Calculated properties

beta-Si3N4, pair made of a C dopant on a Si site and an Al dopant on a Si site, charge 0, spin 1/2, about C1 symmetry, nucleus: N with 2 Si at 1.72 Å, with the most spin | DD-PBE0 on HSE06 geometries | isotropic hyperfine parameter A_iso of ¹⁴N: 24.6 MHz | axial part b of the ¹⁴N hyperfine interaction (A∥ = a_iso + 2b): 36.3 MHz | quadrupolar coupling constant C_Q for nitrogen-14: 4.92 MHz | spin-up minus spin-down electron count in the atom's Voronoi cell: 0.753 electrons